HSE run on Ta2GaC MAX phase (space group P63/mmc, hexagonal), substitutional Pd on the Ta site, 1 in 16 finished: DOS within ~0.4 eV of E_F = 0.297 states/eV per atom
BEEF-vdW run on Au7 Pd3 (space group C2/m, monoclinic) finished: DOS within ~0.4 eV of E_F = 0.378 states/eV per atom
M06-SX run on Al1 Au5 Mg1 (space group P4/mmm, tetragonal), substitutional In on the Au site (12-fold site), 1 in 20 (remark: doubtful) finished: DOS within ~0.4 eV of E_F = 0.191 states/eV per atom
r²SCAN run on Hf1 Zn3 Zr4 (space group P4/mmm, tetragonal), substitutional Nb on the Zr site (next to 4 Hf, 4 Zn and 4 Zr), 1 in 16 finished: DOS within ~0.4 eV of E_F = 0.756 states/eV per atom
r2SCAN+SOC run on Al3 Pd1 (space group Pnma, orthorhombic), neutral vacancy on the Pd sublattice, 32-atom cell finished: DOS within ~0.4 eV of E_F = 0.285 states/eV per atom
r²SCAN run on Au3 In1 Mg4 (space group R-3m, rhombohedral) finished: DOS within ~0.4 eV of E_F = 0.273 states/eV per atom
GGA-PBEsol run on V5B2P (space group I4/mcm), neutral V vacancy (14-fold site), 32-atom cell finished: DOS within ~0.4 eV of E_F = 0.510 states/eV per atom
GGA-PBEsol run on Rh4SiP (space group R-3m), Se substituting for P, 1 in 4 finished: DOS within ~0.4 eV of E_F = 0.513 states/eV per atom
vdW-DF-cx run on Al4 Cu3 (space group R-3m, rhombohedral), substitutional Sn on the Al site (next to 6 Al and 6 Cu), 25% Sn finished: DOS within ~0.4 eV of E_F = 0.320 states/eV per atom
r²SCAN run on Ca2 In8 Sn1 (space group Cmmm, orthorhombic), substitutional Ga on the In site (site 3 of 3), 1 in 24 finished: DOS within ~0.4 eV of E_F = 0.459 states/eV per atom
r2SCAN+SOC run on Hf2Au8Zn (space group Immm) finished: DOS within ~0.4 eV of E_F = 0.297 states/eV per atom
MS2 run on Ti3Fe2Cu (space group P4/mmm) finished: DOS within ~0.4 eV of E_F = 0.622 states/eV per atom
r²SCAN run on Al6 Co5 Rh1 (space group P4/mmm, tetragonal), substitutional Zn on the Al site (site 1 of 3), 1 in 24 finished: DOS within ~0.4 eV of E_F = 0.386 states/eV per atom
r²SCAN run on Al1 O1 Y3 (space group R-3m, rhombohedral) finished: DOS within ~0.4 eV of E_F = 0.582 states/eV per atom
HSE run on Al1 C1 Lu1 (space group P21/m, monoclinic) finished: DOS within ~0.4 eV of E_F = 0.097 states/eV per atom
HSE12 run on C4 Si1 V16 (space group C2/m, monoclinic), neutral vacancy on the vanadium sublattice (site 2 of 6), 42-atom cell finished: DOS within ~0.4 eV of E_F = 0.414 states/eV per atom
HSE12s run on Al4 As3 Ga2 N3 (space group P3m1, trigonal) finished: DOS within ~0.4 eV of E_F = 0.047 states/eV per atom
GGA-PBEsol run on uranium oxytelluride (UOTe) (space group P4/nmm, tetragonal), neutral vacancy on the U sublattice, 24-atom cell (remark: doubtful) finished: DOS within ~0.4 eV of E_F = 1.501 states/eV per atom, spin polarization around the Fermi energy = 83.15 %
HSE run on Ba1 Ga4 (space group I4/mmm, tetragonal), substitutional La on the Ba site, 1 in 5 finished: DOS within ~0.4 eV of E_F = 0.212 states/eV per atom
GGA-PBEsol run on Ga1 Pd4 Sn3 Y2 (space group C222, orthorhombic), substitutional Pt on the Pd site (site 2 of 3), 1 in 12 finished: DOS within ~0.4 eV of E_F = 0.516 states/eV per atom
DFT-LDA run on Mo1 Sn1 Te4 (space group P-6m2, hexagonal), neutral H at an interstitial site, 24-atom cell finished: DOS within ~0.4 eV of E_F = 0.362 states/eV per atom
DFT-LDA run on Al2 Ca2 Ga1 (space group C2/m, monoclinic), substitutional Sn on the Ga site, 1 in 6 finished: DOS within ~0.4 eV of E_F = 0.477 states/eV per atom
GGA-PBEsol run on Al9 Co1 Mo1 Ru1 (space group R3, rhombohedral), substitutional Au on the Co site, 1 in 4 finished: DOS within ~0.4 eV of E_F = 0.358 states/eV per atom, spin polarization around the Fermi energy = -29.85 %, total spin moment per cell = 3.225 Bohr magnetons, largest local magnetic moment (spin contribution) = 0.883 Bohr magnetons
HISS run on Ge1 Si9 Sn2 (space group P3m1, trigonal), neutral vacancy on the Si sublattice (site 3 of 9), 48-atom cell finished: DOS within ~0.4 eV of E_F = 0.139 states/eV per atom